Crystal  Symmetry  Theory  me* (DOS) [m₀]  300 K effective density of conduction-band states NC [cm^-3]  Energy offset of the second conduction band from the first [eV]  Hole effective mass [m₀]  Hole DOS effective mass [m₀]  Valence band effective density of states Nv at 300 K [cm^-3]
tetragonal copper magnesium gallium selenide CuMg2GaSe4  No. 121  DFT-r2SCAN  0.17  1.8e+18  1.08  1.8  2.1  7.8e+19